Simulation summary

When a neutral O vacancy (next to 6 Mg) in Mg3ZnO4 (Pm-3m) (32-atom cell) is calculated with PBE, the mean outward shift of the defect site's first shell of neighbours is 0.020 Å and the largest shift of a host atom is 0.020 Å.
When a Vac_V⁰ center in aluminum vanadium carbide AlVC₂ (R3m) (28 atoms/cell) is calculated with PBEsol, the mean outward shift of the defect site's first shell of neighbours is 0.358 Å and the largest shift of a host atom is 0.729 Å.
We ran PBEsol on a V_Mg⁰ center in ordered Mg₀.₂₅Zn₀.₇₅O (Pm3̄m) (32 atoms/cell) and found that its mean outward shift of the defect site's first shell of neighbours is 0.118 Å and its largest shift of a host atom is 0.118 Å.
We ran PBE on a V_Ag⁰ center in calcium silver phosphide CaAg₂P₂ (I4/mmm) (25 atoms/cell) and found that its mean outward shift of the defect site's first shell of neighbours is -0.081 Å and its largest shift of a host atom is 0.142 Å.
We ran r2SCAN on a V_O⁰ center in 3R-silver aluminate (28 atoms/cell) and found that its mean outward shift of the defect site's first shell of neighbours is -0.062 Å and its largest shift of a host atom is 0.516 Å.
When a neutral Al-on-In antisite in In2GaAlAs4 (P-42m) (32-atom cell) is calculated with PBE, the mean outward shift of the defect site's first shell of neighbours is -0.144 Å and the largest shift of a host atom is 0.144 Å.
We ran r2SCAN on a V_In⁰ center (site 4 of 5) in ordered InP₀.₂As₀.₈ (Cm) (30 atoms/cell) and found that its mean outward shift of the defect site's first shell of neighbours is -0.218 Å and its largest shift of a host atom is 0.242 Å.
When a V_O⁰ center (site 3 of 4) in magnesium zinc oxide Mg₅ZnO₆ (Cmmm) (24 atoms/cell) is calculated with PBEsol, the mean outward shift of the defect site's first shell of neighbours is -0.033 Å and the largest shift of a host atom is 0.262 Å.
When a P_Al⁰ center (next to 3 As and 1 P) in ordered AlP₀.₅As₀.₅ (P3m1) (36 atoms/cell) is calculated with PBEsol, the mean outward shift of the defect site's first shell of neighbours is 0.026 Å and the largest shift of a host atom is 0.044 Å.
When a V_C⁰ center in HfZrCO (R3m) (28 atoms/cell) is calculated with PBEsol, the mean outward shift of the defect site's first shell of neighbours is 0.037 Å and the largest shift of a host atom is 0.058 Å.
We ran PBEsol on a V_S⁰ center (next to 3 Cd and 1 Hg) in magnesium cadmium mercury sulfide MgCdHgS₃ (P3m1) (24 atoms/cell) and found that its mean outward shift of the defect site's first shell of neighbours is -0.287 Å and its largest shift of a host atom is 1.348 Å.
We ran PBEsol on a V_Sn⁰ center (site 1 of 3) in ordered Sn₀.₃₇₅Ge₀.₆₂₅ (R3m) (32 atoms/cell) and found that its mean outward shift of the defect site's first shell of neighbours is -0.486 Å and its largest shift of a host atom is 0.566 Å.